crystal  space group  method  total magnetic moment per atom [μB per atom]
Ba3Ag4Au4  No. 71  DFT-r2SCAN  0.00
Zr4In2N  I41/amd  DFT-r2SCAN  0.00